Calculations on SiF3 adsorbed on α-cristobalite SiO2(101) with 4.9 single silanols per nm² (coverage 0.61 per nm², intact) with ωB97M-V//r2SCAN+rVV10 (remark: the same calculation in r2SCAN+rVV10 missed its lab check; at best metastable, as a reacted form is lower in r2SCAN+rVV10) yield an adsorption energy E<sub>ads</sub> (negative = exothermic) of -0.47 eV.